Calculated properties

According to DFT-LDA, a sheet of beta-As2Te3 [R-3m] (1 layer) has an orientationally averaged effective hole mass (harmonic average) of 0.211 mₑ. At the HSE06 hybrid DFT level, monoclinic PbGeN6Br2 [Pm, #6] (remark: doubtful: it relaxed to a cell whose proportions differ from the given one's by over 8%) shows an orientationally averaged effective hole mass (harmonic average) of 2.289 mₑ. According to r2SCAN meta-GGA, Sr6Se2Te3S [Cm] has an orientationally averaged effective hole mass (harmonic average) of 0.490 mₑ and a mixing energy relative to Sr3SeTe2 and Sr3SeS2 in the P-3m1 structure of 20.16 meV atom⁻¹. According to DFT (PBEsol), PtAs2 [Pa-3] (remark: doubtful: the gap is so narrow that the bands may be inverted) has an orientationally averaged effective hole mass (harmonic average) of 0.188 mₑ. At the DFT (PBEsol) level, triclinic Rb3KSn2I12 [P1, #1] (remark: doubtful) shows an orientationally averaged effective hole mass (harmonic average) of 2.024 mₑ. According to r2SCAN meta-GGA, Cs2AgIrCl6 [Fm-3m] has an orientationally averaged effective hole mass (harmonic average) of 2.651 mₑ. According to DFT (PBEsol), trigonal Ba4InGa3Bi4 [P3m1, #156] (remark: doubtful: the gap is so narrow that the bands may be inverted) has an orientationally averaged effective hole mass (harmonic average) of 0.284 mₑ. At the r2SCAN+D3(BJ) level, a sheet of BiSbTe3 [Pmn21] (2 layers) (remark: doubtful) shows an orientationally averaged effective hole mass (harmonic average) of 0.564 mₑ. According to r2SCAN+SOC, Rb2CaCl2I2 [I4/mmm] has an orientationally averaged effective hole mass (harmonic average) of 1.284 mₑ. According to GLLB-SC, a 2D sheet of monoclinic LiH2N [C2/c, #15] (2-layer) has an orientationally averaged effective hole mass (harmonic average) of 1.236 mₑ. At the DFT-LDA level, a sheet of N2S3Cl2 [P21] (3 layers) (remark: doubtful) shows an orientationally averaged effective hole mass (harmonic average) of 2.164 mₑ. At the DFT (PBEsol) level, tetragonal CsIF [I4/mmm, #139] shows an orientationally averaged effective hole mass (harmonic average) of 1.448 mₑ, a G_VRH of 6.81 GPa, a polycrystalline Young's modulus (Hill) of 18.19 GPa, a second-order elastic constant C11 of 23.35 GPa and a second-order elastic constant C12 of 9.38 GPa.